Simulation summary

* orthorhombic SrPbPBr [No. 25]: r2SCAN (remark: doubtful) electron effective mass 0.67 m_e
* Ge3Si3N8 [Cc], +1.5% biaxial strain in the (001) plane: r2SCAN electron effective mass 0.35 m_e
* tetragonal Ba2ZrSnO6 [No. 123], +1% uniaxial strain along [100], other dimensions held: r2SCAN electron effective mass 0.32 m_e
* monoclinic Ga6AsSb5 [No. 8]: r2SCAN (remark: doubtful: the gap is so narrow that the bands may be inverted) electron effective mass 0.02 m_e